DFT results

When monoclinic Ge1 Si5 W3 (No. 8) is calculated with PET-OMAD-S (machine-learned potential), the average volume per atom is 13.6 Å3/atom.

We ran DFT (LDA) on 3R-InSe and found that its average volume per atom is 28.2 Å3/atom.

When cubic Ca2 Cl3 F1 (No. 224) is calculated with DFT (PBEsol), the average volume per atom is 22.0 Å3/atom.

When orthorhombic Ge1 Se2 Sn1 (No. 26) is calculated with rev-vdW-DF2, the average volume per atom is 25.4 Å3/atom.